Relaxed structures from a DFT study of one Nb atom on free-standing monolayer 1H-WSe2 with two neighbouring empty Se columns

They can include metastable forms and reference structures, such as a clean host or a free molecule. Learned potentials proposed many of the starting structures, and made any amorphous part.

A slab (NbSe50W27, net moment 3 μB), relaxed in r2SCAN+rVV10:
78
Lattice="14.8463 8.5715 0 -14.8463 8.5715 0 0 0 17" pbc="T T F"
Se 0.763 4.242 6.789
Se -2.416 4.312 6.791
Se 2.503 7.111 6.847
Se -4.129 7.16 6.843
Se -0.807 7.164 6.834
Se -2.451 10.027 6.834
Se 0.867 10 6.837
Se -4.06 12.887 6.847
Se -0.716 12.915 6.826
Se 2.452 12.914 6.84
Se -2.241 15.786 6.769
Se 4.096 4.202 6.874
Se -5.749 4.266 6.866
Se -10.865 7.148 6.87
Se -7.469 7.145 6.866
Se 5.828 7.126 6.877
Se 9.209 7.178 6.899
Se -12.64 9.828 6.873
Se -9.164 9.988 6.888
Se -5.791 10.014 6.863
Se 4.167 9.996 6.861
Se 7.515 9.997 6.884
Se 10.925 10.011 6.877
Se -7.402 12.858 6.873
Se 5.775 12.855 6.872
W -0.44 16.326 8.401
W 0.562 2.342 8.48
W 3.975 2.296 8.532
W -2.279 2.443 8.518
W -7.417 5.235 8.526
W -4.099 5.247 8.497
W -0.813 5.243 8.485
W 2.448 5.186 8.497
W 5.774 5.207 8.529
W -12.64 7.911 8.52
W -9.149 8.083 8.532
W -5.789 8.099 8.515
W -2.463 8.118 8.498
W 0.853 8.093 8.499
W 4.153 8.079 8.52
W 7.505 8.091 8.539
W 10.946 8.118 8.535
W -7.454 10.948 8.529
W 5.82 10.943 8.531
W 9.191 10.94 8.539
W -4.097 10.973 8.508
W -0.776 10.968 8.495
W 2.495 10.965 8.508
W -5.706 13.819 8.523
W 4.087 13.82 8.524
W -2.355 13.856 8.477
W 0.853 13.973 8.496
Nb -0.883 1.019 10.167
Se 2.108 1.222 10.229
Se 0.776 4.2 10.153
Se 4.076 4.222 10.165
Se -5.734 4.289 10.176
Se -2.432 4.298 10.173
Se -10.87 7.142 10.186
Se -7.456 7.148 10.183
Se 2.484 7.104 10.164
Se 5.814 7.126 10.182
Se -4.115 7.157 10.164
Se -0.808 7.155 10.155
Se 9.216 7.162 10.173
Se -9.161 9.989 10.178
Se -5.772 10.013 10.171
Se -2.439 10.025 10.164
Se 0.856 9.998 10.164
Se 4.147 9.997 10.178
Se 7.507 10 10.193
Se 10.958 9.992 10.231
Se -7.397 12.859 10.182
Se -4.029 12.889 10.159
Se -0.721 12.915 10.151
Se 2.429 12.912 10.175
Se 5.771 12.86 10.183
Se -2.141 15.755 10.203

A slab (NbSe50W27, net moment 3 μB), relaxed in r2SCAN+rVV10:
78
Lattice="14.8463 8.5715 0 -14.8463 8.5715 0 0 0 17" pbc="T T F"
Se -2.441 4.222 6.84
Se -5.758 4.306 6.836
Se -10.798 7.094 6.788
Se -7.443 7.167 6.846
Se 9.126 7.167 6.846
Se 12.549 7.294 6.77
Se 4.131 9.97 6.842
Se 7.453 9.99 6.833
Se 10.823 10.049 6.825
Se 5.795 12.845 6.833
Se 2.522 12.876 6.789
Se 2.185 1.265 6.873
Se 0.752 4.144 6.869
Se 4.063 4.196 6.887
Se -0.832 7.129 6.872
Se 2.448 7.086 6.866
Se 5.772 7.104 6.861
Se -4.112 7.165 6.86
Se -9.166 10.001 6.873
Se -5.766 10.039 6.876
Se 0.815 10.014 6.865
Se -2.437 10.064 6.883
Se -7.417 12.858 6.872
Se -4.03 12.941 6.897
Se -0.72 13.01 6.876
W 13.915 8.583 8.403
W 0.525 2.227 8.519
W -2.323 2.308 8.495
W -7.417 5.247 8.498
W -4.109 5.234 8.508
W -0.84 5.185 8.523
W 2.42 5.162 8.532
W 5.749 5.197 8.527
W 9.11 5.275 8.522
W -12.544 7.87 8.48
W -9.137 8.082 8.496
W -5.779 8.112 8.519
W -2.465 8.124 8.531
W 0.82 8.086 8.526
W 4.115 8.063 8.514
W 7.449 8.092 8.506
W 10.819 8.16 8.476
W -10.877 10.849 8.531
W 5.794 10.934 8.497
W -7.456 10.952 8.528
W -4.092 11.01 8.538
W -0.781 11.044 8.538
W 2.489 10.953 8.496
W 9.106 10.97 8.494
W 4.129 13.799 8.484
W 0.972 13.93 8.516
W -2.347 13.976 8.534
Se 0.744 4.143 10.185
Se -2.455 4.203 10.174
Se 4.064 4.198 10.177
Se -5.766 4.297 10.164
Se 7.433 4.291 10.181
Se -10.827 7.126 10.152
Se -4.121 7.148 10.178
Se -0.83 7.123 10.182
Se 2.458 7.095 10.182
Se 5.78 7.121 10.17
Se -7.458 7.155 10.163
Se 9.143 7.192 10.157
Se 12.569 7.395 10.203
Se -12.741 9.77 10.228
Se -9.158 9.974 10.164
Se -5.774 10.027 10.181
Se 0.842 10.016 10.175
Se 4.136 9.984 10.163
Se 7.457 10.001 10.163
Se 10.82 10.045 10.151
Se -2.438 10.057 10.192
Se 5.787 12.848 10.154
Se 2.501 12.87 10.172
Se -4.041 12.956 10.172
Se -0.72 13.048 10.23
Nb 0.436 15.845 10.168

A slab (NbSe50W27, net moment 3 μB), relaxed in r2SCAN+rVV10:
78
Lattice="14.8463 8.5715 0 -14.8463 8.5715 0 0 0 17" pbc="T T F"
Se -2.463 4.461 6.569
Se -5.752 4.279 6.738
Se -10.765 7.065 6.695
Se -7.436 7.143 6.729
Se -4.135 7.237 6.717
Se -0.802 7.183 6.739
Se 2.552 12.817 6.699
Se 0.724 4.12 6.76
Se 4.057 4.172 6.779
Se 2.471 7.058 6.756
Se 5.805 7.085 6.777
Se 9.168 7.13 6.774
Se -12.697 9.785 6.841
Se 4.176 9.933 6.752
Se -9.168 9.974 6.766
Se 0.863 10.004 6.762
Se 7.512 9.971 6.773
Se 10.856 9.983 6.836
Se -5.781 10.058 6.753
Se -2.434 10.07 6.76
Se 5.814 12.803 6.751
Se -7.405 12.855 6.79
Se -4.013 12.951 6.832
Se -0.714 12.959 6.827
Se -1.992 15.982 7.133
W -2.476 2.807 8.377
W 2.404 5.134 8.419
W -7.397 5.233 8.399
W 5.738 5.171 8.431
W -4.126 5.332 8.376
W -0.852 5.251 8.392
W -12.419 7.801 8.426
W 4.133 8.029 8.418
W -9.11 8.052 8.394
W -5.793 8.135 8.393
W -2.467 8.142 8.399
W 0.852 8.086 8.41
W 7.485 8.056 8.439
W -10.881 10.826 8.421
W -7.469 10.934 8.42
W 2.544 10.913 8.418
W 5.825 10.894 8.421
W -4.102 10.987 8.432
W -0.763 10.982 8.437
W 9.16 10.964 8.419
W 4.149 13.763 8.409
W 0.423 2.287 8.456
W 10.732 8.006 8.542
W -5.732 13.827 8.471
W 1.056 13.76 8.458
W -2.365 13.851 8.558
W 13.174 9.198 8.97
Nb -0.046 15.897 9.098
Se -12.725 9.754 10.049
Se 0.706 4.151 10.083
Se 4.044 4.168 10.072
Se -5.731 4.316 10.06
Se -10.752 7.082 10.103
Se -7.433 7.146 10.059
Se 2.463 7.061 10.073
Se 5.78 7.088 10.08
Se -4.142 7.219 10.057
Se -0.813 7.171 10.059
Se 4.174 9.93 10.084
Se -9.167 9.951 10.06
Se -5.794 10.019 10.074
Se -2.44 10.029 10.084
Se 0.877 9.981 10.081
Se 7.509 9.986 10.083
Se 10.95 10.045 10.138
Se -7.441 12.825 10.09
Se -4.082 12.847 10.134
Se 2.587 12.798 10.146
Se 5.826 12.818 10.065
Se -2.503 4.478 10.156
Se 9.06 7.123 10.181
Se -0.661 12.896 10.152
Se -2.471 15.664 10.431

A slab (NbSe50W27, net moment 3 μB), relaxed in r2SCAN+rVV10:
78
Lattice="14.8463 8.5715 0 -14.8463 8.5715 0 0 0 17" pbc="T T F"
Se 12.401 7.323 6.676
Se 2.707 12.718 6.706
Se -2.468 4.338 6.801
Se -10.793 7.063 6.841
Se 9.062 7.151 6.815
Se 7.442 9.974 6.841
Se 10.723 10.088 6.81
Se 5.869 12.812 6.849
Se -4.137 12.883 6.767
Se 0.752 4.14 6.87
Se 4.038 4.175 6.883
Se -5.743 4.33 6.853
Se -0.825 7.141 6.881
Se 2.452 7.068 6.87
Se 5.764 7.067 6.856
Se -7.444 7.16 6.858
Se -4.118 7.205 6.856
Se -12.649 9.737 6.938
Se 4.18 9.897 6.851
Se -9.164 9.964 6.872
Se -5.776 10.027 6.866
Se 0.859 10.006 6.86
Se -2.41 10.092 6.863
Se -7.453 12.831 6.859
Se -0.658 13.103 6.858
W 13.63 9.088 8.226
Nb -0.348 15.354 8.343
W -2.528 2.52 8.502
W -7.385 5.248 8.52
W -0.849 5.196 8.534
W 2.412 5.159 8.543
W 5.727 5.17 8.522
W 9.094 5.249 8.492
W -4.101 5.296 8.523
W -12.493 7.682 8.523
W 4.132 8.014 8.526
W -9.128 8.06 8.525
W -5.781 8.12 8.521
W 0.835 8.092 8.526
W 7.43 8.061 8.508
W -2.468 8.158 8.52
W 10.7 8.158 8.452
W -10.851 10.831 8.537
W -7.466 10.93 8.518
W 2.565 10.88 8.518
W 5.811 10.9 8.518
W -4.098 11.036 8.506
W 9.066 10.986 8.508
W -0.736 11.062 8.503
W 1.352 13.619 8.498
W 4.213 13.732 8.519
W -2.614 13.905 8.453
W 0.587 2.295 8.56
Se 12.591 7.467 10.056
Se -12.613 9.739 10.137
Se -0.677 13.138 10.065
Se 0.745 4.173 10.225
Se 4.056 4.181 10.183
Se -5.743 4.316 10.182
Se -2.476 4.323 10.246
Se -10.79 7.058 10.206
Se 2.455 7.086 10.193
Se 5.785 7.073 10.182
Se -7.44 7.158 10.187
Se -4.116 7.207 10.188
Se -0.831 7.152 10.175
Se 9.116 7.157 10.156
Se 4.181 9.906 10.192
Se -9.146 9.965 10.179
Se -5.764 10.04 10.165
Se 0.846 10.024 10.173
Se 7.454 9.968 10.18
Se -2.407 10.11 10.156
Se 10.734 10.05 10.163
Se -7.425 12.843 10.163
Se 5.866 12.81 10.191
Se -4.102 12.93 10.204
Se 2.686 12.74 10.324

A slab (NbSe50W27, net moment 3 μB), relaxed in r2SCAN+rVV10:
78
Lattice="14.8463 8.5715 0 -14.8463 8.5715 0 0 0 17" pbc="T T F"
Se -13.52 9.265 6.704
Se 0.754 4.271 6.802
Se -2.496 4.393 6.848
Se -10.788 7.053 6.811
Se 10.91 10.013 6.783
Se 4.048 4.143 6.938
Se -5.742 4.315 6.889
Se 2.49 7.082 6.902
Se 5.819 7.085 6.894
Se 9.202 7.148 6.893
Se -7.46 7.163 6.906
Se -4.138 7.207 6.906
Se -0.826 7.202 6.891
Se 4.177 9.944 6.883
Se -9.226 9.977 6.942
Se -5.786 10.037 6.914
Se 0.863 9.992 6.9
Se 7.516 9.975 6.874
Se -2.439 10.061 6.909
Se -7.4 12.844 6.913
Se 2.525 12.815 6.871
Se 5.831 12.807 6.87
Se -3.989 12.915 6.937
Se -0.656 12.939 6.904
Se -2.199 15.77 6.86
W -1.227 1.012 6.979
W 0.373 2.478 8.432
W -2.382 2.595 8.538
W -7.409 5.228 8.549
W -0.845 5.276 8.538
W -12.528 7.557 8.498
W 7.512 8.071 8.537
W 10.915 8.156 8.514
W 5.843 10.905 8.538
W 9.181 10.964 8.525
W 4.174 13.74 8.537
W 2.414 5.145 8.552
W 5.756 5.178 8.555
W -4.121 5.297 8.573
W 4.166 8.042 8.55
W -9.17 8.06 8.558
W -5.799 8.128 8.569
W 0.851 8.088 8.557
W -2.471 8.15 8.568
W -10.934 10.818 8.598
W -7.473 10.939 8.565
W 2.537 10.903 8.558
W -4.092 10.99 8.573
W -0.758 10.993 8.569
W -5.696 13.827 8.558
W -2.262 13.892 8.59
W 1.044 13.872 8.569
Nb -0.324 16.575 8.676
Se -12.956 9.63 9.979
Se 0.706 4.203 10.229
Se 4.048 4.157 10.206
Se -5.749 4.279 10.209
Se -10.828 7.056 10.245
Se -7.471 7.146 10.213
Se 2.491 7.074 10.204
Se 5.832 7.098 10.201
Se -4.136 7.203 10.235
Se -0.812 7.178 10.216
Se 9.222 7.184 10.178
Se 4.193 9.945 10.215
Se -9.21 9.965 10.206
Se -5.792 10.037 10.227
Se 0.872 9.987 10.223
Se 7.531 9.982 10.189
Se 10.9 10.049 10.186
Se -2.435 10.056 10.235
Se 2.552 12.823 10.247
Se 5.826 12.802 10.212
Se -7.403 12.853 10.209
Se -4.004 12.923 10.21
Se -0.643 12.943 10.243
Se -2.437 4.401 10.296
Se -2.223 15.842 10.259

A slab (NbSe50W27, net moment 3 μB), relaxed in r2SCAN+rVV10:
78
Lattice="14.8463 8.5715 0 -14.8463 8.5715 0 0 0 17" pbc="T T F"
Se -2.466 15.663 6.569
Se -2.5 4.478 6.843
Se 9.063 7.123 6.819
Se -0.658 12.895 6.848
Se 0.708 4.15 6.917
Se 4.046 4.167 6.928
Se -5.729 4.315 6.94
Se -10.749 7.081 6.896
Se -7.431 7.145 6.941
Se 2.466 7.061 6.926
Se 5.782 7.087 6.92
Se -4.14 7.218 6.942
Se -0.81 7.171 6.941
Se 4.176 9.93 6.916
Se -9.165 9.95 6.94
Se -5.792 10.018 6.926
Se -2.438 10.028 6.916
Se 0.879 9.981 6.919
Se 7.511 9.985 6.916
Se 10.952 10.044 6.862
Se -7.439 12.824 6.91
Se -4.079 12.846 6.866
Se 2.589 12.798 6.854
Se 5.828 12.817 6.935
Se -12.725 9.752 6.952
Nb -0.044 15.899 7.904
W 13.176 9.197 8.032
W -2.362 13.85 8.442
W 0.425 2.287 8.545
W 10.734 8.005 8.458
W -5.729 13.827 8.529
W 1.058 13.76 8.542
W -2.474 2.807 8.623
W 2.406 5.134 8.581
W -7.395 5.233 8.6
W 5.74 5.171 8.569
W -4.124 5.331 8.623
W -0.85 5.251 8.608
W -12.416 7.8 8.574
W 4.135 8.029 8.582
W -9.108 8.052 8.606
W -5.791 8.135 8.607
W -2.465 8.141 8.601
W 0.854 8.086 8.59
W 7.488 8.056 8.561
W -10.879 10.826 8.579
W -7.467 10.933 8.58
W 2.546 10.912 8.582
W 5.828 10.893 8.579
W -4.1 10.987 8.568
W -0.761 10.981 8.563
W 9.162 10.964 8.581
W 4.151 13.763 8.591
Se -1.99 15.98 9.869
Se 0.726 4.12 10.241
Se 4.059 4.171 10.221
Se 2.473 7.058 10.244
Se 5.807 7.085 10.223
Se 9.17 7.13 10.226
Se -12.695 9.784 10.159
Se 4.178 9.933 10.248
Se -9.166 9.974 10.234
Se 0.865 10.004 10.237
Se 7.514 9.97 10.227
Se 10.859 9.982 10.163
Se -5.779 10.058 10.247
Se -2.432 10.069 10.24
Se 5.816 12.802 10.249
Se -7.403 12.855 10.21
Se -4.01 12.95 10.168
Se -0.712 12.958 10.173
Se -5.75 4.279 10.262
Se -10.762 7.064 10.305
Se -7.433 7.143 10.271
Se -4.133 7.237 10.283
Se -0.8 7.183 10.261
Se 2.553 12.817 10.3
Se -2.462 4.461 10.431
